First-principles data

aqueous species HI, singlet by B3LYP-D4/C-PCM with 12 explicit outer waters (remark: a species often fell apart among outer waters) -> average number of hydrogen bonds donated to outer-sphere water molecules 0.0, mean count of accepted hydrogen bonds from outer-sphere water 0.0
C8H5O4⁻(aq), singlet, protonated at carboxyl O; ligand, in any protonation state: phthalate by B3LYP-D4/C-PCM with 12 explicit outer waters -> average number of hydrogen bonds donated to outer-sphere water molecules 1, mean count of accepted hydrogen bonds from outer-sphere water 5.3
C6H8N3O2⁻(aq), singlet, protonated at ring N; ligand, in any protonation state: L-histidinate by B3LYP-D4/C-PCM with 12 explicit outer waters -> average number of hydrogen bonds donated to outer-sphere water molecules 1, mean count of accepted hydrogen bonds from outer-sphere water 7.3
aqueous C7H6NO4⁺, singlet, protonated at carboxyl O ×2 and ring N; ligand, in any protonation state: dipicolinate by B3LYP-D4/C-PCM with 12 explicit outer waters -> average number of hydrogen bonds donated to outer-sphere water molecules 3, mean count of accepted hydrogen bonds from outer-sphere water 2
C3H8NO2S⁺(aq), singlet, protonated at amine N, carboxyl O and thiol S; ligand, in any protonation state: L-cysteinate by B3LYP-D4/C-PCM with 12 explicit outer waters -> average number of hydrogen bonds donated to outer-sphere water molecules 3.3, mean count of accepted hydrogen bonds from outer-sphere water 2.3